First-principles data

At the r2SCAN with spin–orbit coupling level, SrCaZnBi<sub>2</sub> (space group Cmc2<sub>1</sub>) (remark: The undoped crystal's own electrons and holes change the coefficient by 10 μV/K or more up to 10¹⁹ per cm³ at 300 K, up to 10²⁰ at 600 K and up to 10²⁰ at 900 K, and the second set's often at heavier doping and lower temperature too. Those values, of which some even have their sign reversed, hang on the overlap, and on giving electrons and holes the same relaxation time. r2SCAN can close a real gap. HSE06 gives these bands no gap) shows a number density of carriers of each sign without doping at 300 K of 2.8e+19 cm⁻³, a number density of carriers of each sign without doping at 600 K of 4.1e+19 cm⁻³ and a number density of carriers of each sign without doping at 900 K of 6e+19 cm⁻³.
According to DFT-r2SCAN, CaB2C2 (space group I4/mcm) has a root-mean-square displacement of Ca along one axis at 0 K of 0.046 Å, a root-mean-square displacement of B along one axis at 0 K of 0.052 Å and a root-mean-square displacement of C along one axis at 0 K of 0.054 Å.